Simulation summary

| compound | symmetry | measured | method | remark | ΔHf [eV/atom] |
|---|---|---|---|---|---|
| Al2Se5 | I4/m | - | MS2 | doubtful: it includes the strain energy of another functional's geometry | -0.64 |
| MgCd2SSe2 | Immm | - | GGA-PBEsol | - | -0.75 |
| HfTiTaPd | P4mm | - | MS2 | doubtful: it includes the strain energy of another functional's geometry | -0.31 |
| SrMgCuGa | R3m | - | MACE-MPA-0 (machine-learned potential) | - | -0.21 |
| MgPt2Cd | I4/mmm | - | vdW-DF3-opt1 | - | -0.61 |
| Cs3Rb3Zn2HgTe3 | Imm2 | - | r²SCAN | - | -0.73 |
| Ni3Sb | Pm-3m | Ni3Sb (δ, Pmmn): formation enthalpy -75.3 kJ/mol, or -0.195 eV/atom | r2SCAN+rVV10 | - | -0.11 |
| NbVO5 | P2_1/m | - | r2SCAN+D3(BJ) | - | -2.60 |
| TiV2Cr | P4/mmm | - | rSCAN | doubtful: it includes the strain energy of another functional's geometry | 0.09 |
| AlNbO4 | Cmmm | - | r²SCAN | - | -3.02 |
| Ta2NbW5 | Pmm2 | - | HSE | - | 0.10 |
| AuGaTe2 | P1 | - | SevenNet-0+D3(BJ) (machine-learned potential) | - | -0.19 |